Calculated properties

1. CsH<sub>2</sub>O<sub>8</sub>P<sub>2</sub>Sc (P2<sub>1</sub>/c): r2SCAN meta-GGA formation energy -2.49 eV per atom
2. C<sub>14</sub>H<sub>18</sub>N<sub>4</sub>O<sub>2</sub> (P-1): r2SCAN+rVV10 average volume per atom 8.9 Å^3/atom
3. GaNSc<sub>4</sub>Sn (Cmcm): r2SCAN meta-GGA L* (CIELAB colour) 72, CIELAB a* (+ red, − green) 1, CIE b* 2, CIE 1976 a,b chroma 3
4. AsCdO<sub>6</sub>Sb (P-31c): r2SCAN shifted to the HSE06 gap refractive index at 589 nm (E ⊥ c) 1.96, n<sub>c</sub>(589 nm) 1.90
5. ScZrNi2 (Amm2): r2SCAN meta-GGA interband part of Im ε(ω) at a photon energy of 0.5 eV 81, interband part of Im ε(ω) at a photon energy of 0.75 eV 55, interband part of Im ε(ω) at a photon energy of 1 eV 32, interband part of Im ε(ω) at a photon energy of 1.25 eV 24, interband part of Im ε(ω) at a photon energy of 1.5 eV 23, interband part of Im ε(ω) at a photon energy of 2 eV 22
6. IIn<sub>2</sub>LiS<sub>3</sub> (Cm): HSE06 hybrid DFT computed minimum direct band gap 2.28 eV, computed band gap in the presence of spin-orbit coupling 2.17 eV, computed min. direct gap (incl. SOC) 2.17 eV
7. BiSnIrO6 (P-31c): r2SCAN meta-GGA average volume per atom 13.3 Å^3/atom
8. GeNSnY<sub>4</sub> (Cmcm): r2SCAN meta-GGA Y 4d orbital occupancy per atom 1.8, centre of gravity of the occupied Y 4d states with respect to the Fermi energy -2.72 eV, Sn 5s orbital occupancy per atom 1.3, centre of gravity of the occupied Sn 5s states with respect to the Fermi energy -7.84 eV, Sn 5p orbital occupancy per atom 3.3, centre of gravity of the occupied Sn 5p states with respect to the Fermi energy -2.35 eV
9. VCr3Al2 (P4mm): r2SCAN meta-GGA V<sub>zz</sub>(V) 2.12 ×10²¹ V/m², quadrupole asymmetry parameter for vanadium 0.00, abs(C<sub>Q</sub>) for V 2.67 MHz, highest V NQR frequency 0.572 MHz
10. C<sub>14</sub>H<sub>14</sub>O<sub>2</sub> (P-1): r2SCAN+rVV10 E<sub>hull</sub> 165 meV per atom, atomization energy per atom 5.03 eV per atom, density ρ 1.40 g/cm3
11. O<sub>19</sub>Re<sub>4</sub>Sr<sub>7</sub> (C2/m): r2SCAN meta-GGA conduction-band effective mass 2.30 m_0
12. C<sub>8</sub>H<sub>10</sub>BLiO<sub>10</sub> (P-1): r2SCAN+rVV10 average volume per atom 9.6 Å^3/atom
13. ordered Zr<sub>0.5</sub>Ti<sub>0.5</sub>Te<sub>2</sub> (P2/m): HSE06 hybrid DFT computed energy band gap 0.00 eV
14. K3Co2PaO6 (C2/m): HSE06 hybrid DFT computed minimum direct band gap 3.97 eV, computed band gap in the presence of spin-orbit coupling 3.89 eV
15. MgAgAuIn (F-43m): r2SCAN meta-GGA shortest Ag–In distance 2.89 Å, shortest Mg–Au distance 2.89 Å
16. Al<sub>2</sub>NiPt<sub>3</sub> (Cmmm): r2SCAN meta-GGA reflectivity at 450 nm 55 %, reflectivity at 550 nm 64 %, reflectivity at 633 nm 60 %, reflectivity at 650 nm 60 %
17. IrMgNiTa (F-43m): r2SCAN meta-GGA Ta 5d orbital occupancy per atom 4.1, Ta 5d-band center vs. VBM (occupied states) -3.24 eV, Ni 3d orbital occupancy per atom 8.8, Ni 3d-band center vs. VBM (occupied states) -2.51 eV, Ir 5d orbital occupancy per atom 8.1, Ir 5d-band center vs. VBM (occupied states) -3.60 eV
18. C13H10CuN2O4 (P21): r2SCAN+rVV10 mean net atomic charge of N from Bader analysis -1.31 e, mean net atomic charge of H from Bader analysis 0.07 e, mean net atomic charge of Cu from Bader analysis 1.24 e, mean net atomic charge of C from Bader analysis 0.42 e, mean net atomic charge of O from Bader analysis -1.22 e
19. As<sub>2</sub>Cs<sub>2</sub>Sb (Fmmm): r2SCAN+rVV10 first-neighbor distance r(As–As) 2.38 Å, shortest Sb–As distance 2.58 Å, shortest Cs–As distance 3.83 Å
20. C<sub>22</sub>H<sub>20</sub>N<sub>4</sub>O<sub>6</sub> (P-1): r2SCAN+rVV10 mean C Bader volume 9.3 Å³, mean H Bader volume 5.1 Å³, mean O Bader volume 17.7 Å³, mean N Bader volume 14.4 Å³
21. AsNiPa (P-6m2): r2SCAN meta-GGA abs(C<sub>Q</sub>) for As 24.5 MHz, highest As NQR frequency 12.3 MHz
22. MgPtZn<sub>2</sub> (Pmmn): r2SCAN meta-GGA Pt 5d orbital occupancy per atom 9.4, centre of gravity of the occupied Pt 5d states with respect to the Fermi energy -3.61 eV, Zn 3d orbital occupancy per atom 10, centre of gravity of the occupied Zn 3d states with respect to the Fermi energy -7.70 eV
23. Cu<sub>3</sub>SrZn (Imma): r2SCAN meta-GGA Sr 4d partial density of states at the Fermi level per eV per Sr atom 0.69, Cu 3d partial density of states at the Fermi level per eV per Cu atom 0.10, Zn 3d partial density of states at the Fermi level per eV per Zn atom 0.012
24. Ba<sub>2</sub>Cl<sub>2</sub>CoO<sub>6</sub>Se<sub>2</sub> (Pnnm): r2SCAN+U conduction-band density-of-states effective mass 18 m_0, conduction-band effective DOS at 300 K 2e+21 cm^-3, energy separation to the next conduction band of the same spin 0.00 eV, hole effective mass 17 m_0, density of states effective mass of holes 13 m_0, N<sub>V</sub> (300 K) 1.1e+21 cm^-3